First-principles data

Crystal  Space group  Case  Functional  Remark  Result
LaAu5  P6/mmm  Sc substituting for La, 1 in 6  HSE06  -  D(E) averaged from about 0.4 eV below to about 0.4 eV above EF 0.419 states/eV per atom
AlB2-type BaGa2  P6/mmm, No. 191  (11-20) slab, 4.4 Å thick film  r²SCAN  -  surface formation energy 0.73 J/m^2
Ca6Pd5Ag  Cmmm, No. 65  (010) slab, 14.9 Å thick film  r²SCAN  -  surface formation energy 0.78 J/m^2
HfSeH2  R3m, No. 160  neutral Hf vacancy, relative to the pure elements, supercell of 32 atoms  N12  doubtful: it includes the strain energy of another functional's geometry  energy of formation 5.94 eV